Simulation summary

r2SCAN+rVV10 run on orthorhombic LaAs2O4I (Amm2) finished: density = 5.25 g/cm³, energy above competing phases = 65 meV/atom, cohesive energy = 4.86 eV/atom
r2SCAN+rVV10 run on monoclinic Ba2AuSb2Cl (Pm) finished: density = 6.46 g/cm³, energy above competing phases = 214 meV/atom, cohesive energy = 3.83 eV/atom, states at Fermi level = 0.05 per eV per atom
r2SCAN run on hexagonal K3Ta3O6(BO3)2 (P-62m) finished: density = 5.54 g/cm³, energy above competing phases = -17 meV/atom, cohesive energy = 6.51 eV/atom; vs experiment: density 5.61 g/cm³ (single crystal, measured density)
r2SCAN run on NaLi3Zr2N4 (P-3m1) finished: density = 4.13 g/cm³, energy above competing phases = 75 meV/atom, cohesive energy = 4.79 eV/atom
r2SCAN+rVV10 run on orthorhombic CsSnI2Cl (Pmc21) finished: density = 4.32 g/cm³, energy above competing phases = 23 meV/atom, cohesive energy = 2.96 eV/atom
r2SCAN run on tetragonal LaCuAl3 (I4mm) finished: density = 4.80 g/cm³, energy above competing phases = -31 meV/atom, cohesive energy = 4.23 eV/atom, states at Fermi level = 0.27 per eV per atom
r2SCAN+rVV10 run on hexagonal Ba3NbN3 (P63/m) finished: density = 5.35 g/cm³, energy above competing phases = 147 meV/atom, cohesive energy = 4.95 eV/atom
r2SCAN run on rhombohedral Na3AlF6 (R3) finished: density = 2.93 g/cm³, energy above competing phases = 14 meV/atom, cohesive energy = 4.60 eV/atom; vs experiment: Na3AlF6 (cryolite, P21/c): density 2.95 g/cm³
r2SCAN run on rhombohedral Ca2Ti3O8 (R-3m) finished: density = 3.64 g/cm³, cohesive energy = 6.52 eV/atom
r2SCAN run on MgBe2N2 (P-3m1) finished: density = 3.07 g/cm³
r2SCAN+rVV10 run on rhombohedral BaTl2Bi2Se2 (R-3m) finished: density = 7.76 g/cm³, energy above competing phases = 25 meV/atom, cohesive energy = 3.33 eV/atom, states at Fermi level = 0.01 per eV per atom
r2SCAN+rVV10 run on Hg2Ta2O7 (Fd-3m) finished: density = 10.19 g/cm³, energy above competing phases = -26 meV/atom, cohesive energy = 5.67 eV/atom